HCl(aq) + In(OH)<sub>2</sub>(NHInF<sub>2</sub>(H<sub>2</sub>O))(H<sub>2</sub>O)(aq) → In(OH)<sub>2</sub>(NH<sub>2</sub>)(H<sub>2</sub>O)(aq) + InF<sub>2</sub>Cl(H<sub>2</sub>O)(aq), 1 mol dm⁻³ in pure water, undissociated forms, no explicit solvent by r²SCAN-D4/SMD//B3LYP-D4 (remark: checked against only a few measurements) => G(products) − G(reactants) at 25 °C -68.4 kJ/mol
the aqueous reaction HF + Si(OH)(GeH3)2(SiH3) → SiF(OH)(GeH3)(SiH3) + GeH4, undissociated molecules at 1 mol/L in pure water, no explicit solvent by PBE0-D3(BJ)/SMD//B3LYP-D4 (remark: checked against only a few measurements; the continuum hydrates HF too weakly) => G(products) − G(reactants) at 25 °C -98.6 kJ/mol
HCl(aq) + Ga(OH)<sub>2</sub>(OGaCl<sub>2</sub>(H<sub>2</sub>O))(H<sub>2</sub>O)(aq) → GaCl<sub>3</sub>(H<sub>2</sub>O)(aq) + Ga(OH)<sub>3</sub>(H<sub>2</sub>O)(aq), 1 mol dm⁻³ in pure water, undissociated forms, no explicit solvent by LC-ωPBE-D3(BJ)/SMD//B3LYP-D4 (remark: checked against only a few measurements) => G(products) − G(reactants) at 25 °C -14.3 kJ/mol
the aqueous reaction H2O2 + SiH2(OH)(GeH3) → H2O + SiH(OH)2(GeH3), undissociated molecules at 1 mol/L in pure water, no explicit solvent by ωB97M-V/C-PCM//B3LYP-D4 (remark: checked against only a few measurements) => G(products) − G(reactants) at 25 °C -434.9 kJ/mol